DFT results

r2SCAN gives monoclinic LiSrLuS3 (#12) a volume of 22 Å3/atom.
r²SCAN+rVV10 predicts that monoclinic PmPaSe4 (#12) has a volume of 31 Å3/atom.